Calculated properties

According to HSE06, a sheet of HfTiS4 (+3% biaxial strain in its plane) has an ionisation energy of 6.9 eV.
At the PBE0@PBE level, a 2D form of gallium(II) selenide (GaSe) shows an ionisation energy of 6.6 eV.